{"formula": "Lu3Ru2Ge3", "sg": "Cmcm", "case": "r2SCAN structure, axes a < b < c", "xc": "r2SCAN meta-GGA", "ballistic conductance per area (across the (001) plane) [×10¹⁵ S/m²]": 0.165, "ballistic conductance per area (across the (100) plane) [×10¹⁵ S/m²]": 0.311, "ballistic conductance per area (across the (010) plane) [×10¹⁵ S/m²]": 0.201, "ballistic conductance per area (across the (110) plane) [×10¹⁵ S/m²]": 0.295, "ballistic conductance per area (across the (101) plane) [×10¹⁵ S/m²]": 0.301, "ballistic conductance per area (across the (011) plane) [×10¹⁵ S/m²]": 0.189}
{"formula": "clean (100) surface of silicon with p(2×2) ordering of buckled dimers", "case": "B atom (bonded to 3 H, and to 2 Si of the surface) of intact adsorbed BH3, coverage = 0.85/nm2", "xc": "r2SCAN ΔSCF on r2SCAN+rVV10 geometries", "remark": "its lab check passed, but had no case like this; partly dissociated, with a bond stretched by over 18%", "core-level B 1s binding energy (from the vacuum level of the adsorbate-free surface, calibrated to one measured line) [eV]": 193.50}
{"formula": "β-Ga2O3 (C2/m) with Ce on 8.33% of the Ga sites (3.2×10²¹ cm⁻³)", "case": "periodic array of neutral dopants, site beside 6 O, at the undoped r2SCAN lattice, no spin-orbit coupling", "xc": "HSE06 on r2SCAN geometries", "remark": "not checked against measurements; the valence band edge is ill-defined", "shift on doping of the lowest level into which the valence band edge splits (majority spin) [eV]": -0.061, "spectral weight of the lowest level into which the valence band edge splits (majority spin) [%]": 58, "shift on doping of the second-lowest level into which the valence band edge splits (majority spin) [eV]": 0.005, "spectral weight of the second-lowest level into which the valence band edge splits (majority spin) [%]": 17}
{"formula": "(2,4-dimethylpentadienyl)(ethylcyclopentadienyl)ruthenium adsorbed on dried amorphous SiO2, with strained, exposed Si and 1.4 free OH per nm²", "case": "not dissociated, surface concentration 0.69E14 cm-2", "xc": "r2SCAN+rVV10", "remark": "this method missed its lab check; one small patch, and a learned potential made the glass; the surface is metastable, as it has a lower form", "adsorption energy (negative if bound) [eV]": -1.09}
{"formula": "CdS", "sg": "F-43m", "case": "slip by 1/2[1-10] on (111), cut between bilayers, i.e. shuffle set", "xc": "PBEsol on r2SCAN geometries", "remark": "not checked against measurements", "unstable stacking fault energy (relaxed only along the normal) [mJ/m²]": 534}
{"formula": "amorphous silicon nitride with 20 at.% incorporated H (SiN:H, simulated as Si44N62H26)", "case": "one CO molecule, at the bottleneck found in one amorphous cell, encircled by 9 Si and 9 N atoms, centered 1.26 Å from the closest unperturbed network atom, O and H making the closest contact at 2.07 Å", "xc": "r2SCAN on r2SCAN+rVV10 geometries", "remark": "not checked against measurements; the glass is a bond-switching model; for the intact gas, which may also react with the glass", "barrier to permeation (highest point of the easiest path through the glass, relative to the free gas) [eV]": 2.14, "barrier to diffusion (highest point of the easiest path through the glass, relative to the lowest site) [eV]": 1.87}
{"formula": "amorphous indium zinc oxide with an atomic In:Zn ratio of 2:1", "case": "O atom (bonded to 4 In; 3.04 Å from the defect) (the higher in coupling of 2 such) at an O vacancy holding two H (charge +2; as one H on metal and a hydroxyl; the missing O was bonded to 4 In; nearest metals In at 2.1 Å, In at 2.2 Å, In at 2.7 Å, In at 3.1 Å and In at 3.5 Å)", "xc": "r2SCAN meta-GGA", "remark": "such values missed their lab check; a learned potential made the glass", "quadrupole coupling C_Q of ¹⁷O [MHz]": -2.28, "field-gradient asymmetry η": 0.62}
{"formula": "a-InGaZnO4", "case": "O atom (bonded to 1 Ga and 2 Zn; 2.00 Å from the defect) at interstitial H (charge +1; as a hydroxyl; nearest metals Ga at 2.5 Å, Ga at 2.6 Å, In at 2.6 Å, Ga at 2.9 Å and Zn at 3.1 Å)", "xc": "r2SCAN meta-GGA", "remark": "such values missed their lab check; a learned potential made the glass", "quadrupole coupling C_Q of ¹⁷O [MHz]": 4.25, "field-gradient asymmetry η": 0.45}
{"formula": "ruthenium at the coincidence interface of copper (111) with silicon-terminated 3C-SiC(111)", "case": "0.72 nm² of interface per solute atom, surface cell ratio 13:9, relative rotation 13.9°, residual SiC strain -1.4% / -1.4%", "xc": "DFT (PBEsol)", "remark": "the same calculation in r2SCAN missed its lab check; an idealized interface, with no sites tried inside the SiC; the conductor would break within itself first", "Rice-Wang change in the work of separation per solute atom (negative if embrittling) (solute on the Cu fracture surface) [eV]": 1.12}
{"formula": "GaN", "case": "V_N–Sn_Ga, net magnetization 1 μB (q = +1), 0 μB (q = 0)", "xc": "HSE06 hybrid DFT", "remark": "such values missed their lab check", "emission width at 0 K (hole capture at charge 0) [eV]": 0.38}
{"formula": "splitting of surface-bound HBr into surface-bound Br and H atoms on (10-11)-oriented, Si-terminated hexagonal MoSi2", "xc": "harmonic transition-state theory on r2SCAN+rVV10//rev-vdW-DF2", "remark": "the same calculation in rev-vdW-DF2 missed its lab check on barriers; the surface itself rearranges", "log10 of the backward rate constant in s⁻¹ (300 °C, per site at unit coverages)": -3.1}
{"formula": "hydroxylated monoclinic HfO2(-111), with 2.3 terminal OH and 2.3 bridging OH per nm²", "case": "C atom (bonded to 2 C and Si) of intact adsorbed SiPh(OMe)3, coverage 0.76 per nm²", "xc": "r2SCAN+rVV10", "bond length C-C [Å]": 1.40, "bond length C-Si [Å]": 1.86, "height above the adsorbate-free surface's top heavy atom [Å]": 1.6}